Calculated properties

formula	system	method	remark	result
SiHI2 adsorbed on Si-terminated CoSi2(111) precovered with 0.7 iPr-dad per nm²	1.49 nm² cell, iPr-dad: 1,4-diisopropyl-1,4-diazabutadiene	rev-vdW-DF2	-	shortest Si-Co distance (adsorbate Si, surface Co) 2.27 angstrom; shortest Si_ads–Si_surf distance 2.82 angstrom; maximum I-Si bond length within the adsorbate 2.58 angstrom; d(Si–H) in the adsorbate 1.50 angstrom
Si3H8 adsorbed on Co/Si-terminated CoSi(100) precovered with 1.9 (Cp) per nm²	1.56 nm² cell	rev-vdW-DF2	an adsorbate has partly split; an adsorbed state may be short-lived; it may split as it lands	shortest Si-Co distance (adsorbate Si, surface Co) 2.27 angstrom; shortest H-Co distance (adsorbate H, surface Co) 1.51 angstrom; shortest Si_ads–Si_surf distance 2.43 angstrom; maximum Si-H bond length within the adsorbate 1.86 angstrom; d_max(Si-Si) within the adsorbate 2.69 angstrom